Calculated properties

Compound & Symmetry & System & Theory & Remark & Result \\
\hline
the gas-phase ligand exchange WO2Cl2 + BH3 → WH(O)2Cl + BH2Cl & - & - & CCSD(T)//ωB97X-D3(BJ) & not checked against measurements & reaction enthalpy at 298 K 29.1 kJ/mol \\
α-quartz SiO$_2$ & - & F$_{i}$-N$_{O}$ pair, charge +1, spin 1/2, about C1 symmetry, nucleus: F with 1 N at 1.33 Å, part of the defect, 1.33 Å from the atom with the most spin & DD-PBE0 on HSE06 geometries & - & isotropic ¹⁹F hyperfine coupling a 234 MHz; axial ¹⁹F hyperfine coupling b (A∥ = a + 2b) 319 MHz; net spin on the atom (in its Voronoi cell) 0.127 electrons \\
ordered Hf$_{0.5}$Zr$_{0.5}$O$_2$ & #7 & Cu$_{Hf}$, polar orthorhombic phase, Hf and Zr in alternate (001) planes, charge +2, spin 3/2, about C1 symmetry, nucleus: Zr with 7 O at 2.02 to 2.27 Å, 4.8 Å from the atom with the most spin & PBEsol on HSE06 geometries & hardly checked against measurements for such a metal; a lower, rearranged state exists; the isotropic part is numerically unsure by about 3 MHz; the isotropic part lacks core polarization & isotropic ⁹¹Zr hyperfine coupling a 3.66 MHz \\
amorphous WO$_3$ with 4.1 × 10¹⁴ OH/cm² (model of W native oxide) & - & reaction MoCl5 → MoCl4* + Cl* at a full inhibitor layer of butanethiol (bound by BuSH + OH* → C4H9S* + H2O; 4.1 per nm²), less one molecule per cell,, in-plane cell area 1.46 nm² & optB88-vdW//r²SCAN+rVV10 & not checked against measurements; a product has no bond to the surface, and might desorb; one patch of a glass that a learned potential made & reaction energy (from the separated reactants to the adsorbed products) -1.43 eV \\
gas-phase oxidative addition Rh(C2H4)(acac) + SiH2Cl2 → Rh(SiH2Cl)(C2H4)(acac)Cl & - & acac: acetylacetonate & transition-state theory with Eckart tunneling on ωB97M-V//ωB97X-D3(BJ) & this method missed its lab check on rates; in ωB97M-V at 300 °C it's limited by collisions, so only an upper bound; overstated, as the saddle lies below the reactants; may be far slower at low pressure & log10 of the rate constant in cm³ molecule⁻¹ s⁻¹ (100 °C, high-pressure limit) -9.6; log10 of the rate constant in cm³ molecule⁻¹ s⁻¹ (200 °C, high-pressure limit) -9.5; log10 of the rate constant in cm³ molecule⁻¹ s⁻¹ (300 °C, high-pressure limit) -9.6; log10 of the rate constant in cm³ molecule⁻¹ s⁻¹ (400 °C, high-pressure limit) -9.9 \\
H$_3$PO$_4$-induced splitting of Hf(OH)$_3$-OHf(OH)$_3$ (HfO$_2$ model cluster) at its Hf–O bond under aqueous conditions & - & 3 additional explicit water molecules, 1 M etchant, pathway in which the metal first binds the incoming group & ωB97M-V/SMD//B3LYP-D4 & this method missed its lab check; the change with temperature is unreliable; a lower path may exist; the metal has fewer neighbors than in many solids, so may react far more easily than its film; the metal may hold too few waters; ωB97M-V's barriers on metals are below measured ones; forms with a further bridge, which can be much lower, were left out & Gibbs energy barrier at 80 °C (largest rise from the reactants or any minimum reached first, even off the path) 54.2 kJ/mol; log10 of the Eyring rate per bond in s⁻¹ (80 °C, 1 mol/L of etchant) 4.9; Gibbs energy barrier at 160 °C (largest rise from the reactants or any minimum reached first, even off the path) 54.1 kJ/mol; log10 of the Eyring rate per bond in s⁻¹ (160 °C, 1 mol/L of etchant) 6.4 \\
Mo(110), with half a layer of O in threefold hollows (2×1) & - & O atom (bonded to C, and to 2 Mo of the surface) of intact adsorbed tBuCOOH, coverage 0.89 per nm² & RPBE ΔSCF on r²SCAN+rVV10 geometries & its lab check passed, but had no case like this & core-level O 1s binding energy (from the Fermi level, calibrated to one measured line) 532.55 eV \\
P42/nmc-phase HfO$_2$ (tetragonal) & - & epitaxially strained to the (011) plane of the polar phase at -3% biaxial strain, in its own lowest-energy orientation & r²SCAN+rVV10 & this method missed its lab check; the tetragonal cell is distorted, and is tetragonal only on average & mean static permittivity (at fixed strain) 17.6; static permittivity normal to the film (at fixed strain, with its fourfold axis at about 45° to the film's normal) 13.8; lowest principal static permittivity (at fixed strain) 12.9; middle principal static permittivity (at fixed strain) 19.0; highest principal static permittivity (at fixed strain) 21.0 \\
CC(O)O* → CO$_2$* + C* on Ir(211) & - & - & rev-vdW-DF2 & this method missed its lab check & activation barrier from the adsorbed reactant 1.07 eV \\
otherwise clean Si(001)-(2×1) surface & - & band of the Sn-H stretch of SnH bonded to three Si (one mode per cell) at the reacting site before the step Cl* + H* → HCl(g) (at neighbouring atoms of two dimers in one row (Si-Cl and Sn-H)), 2.4 nm² per periodic cell & r²SCAN+rVV10 & - & mean length of the stretching bonds 1.718 Å; Cartesian force constant between the bond's two atoms (along the bond) 12.3 eV/Å² \\
interstitial H in amorphous In-Ga-Zn oxide (In:Ga:Zn = 1:2:1) & - & mean over samples & DD-PBE0 & a learned potential made the glass; the activation energy is too high, to judge by measurements & long-range migration barrier from the deepest site (charge +1) 1.39 eV \\
amorphous indium gallium zinc oxide with an atomic ratio of In:Ga:Zn = 3:1:2 & - & In atom (bonded to 5 O; 3.73 Å from the defect) at an O vacancy (charge +2; the missing O was bonded to 3 In and 1 Ga; nearest metals Ga at 2.2 Å, In at 2.3 Å, In at 2.4 Å, In at 2.5 Å and Zn at 3.2 Å) & r2SCAN & not checked against measurements; a learned potential made the glass; without the cell's charged background, about 0.2 eV higher per unit of positive charge; with the core hole its sign may differ & initial-state In 1s binding-energy shift (relative to its element's mean in the defect-free film) 0.33 eV; initial-state In 1s binding-energy shift (relative to the same atom without the defect) 0.07 eV \\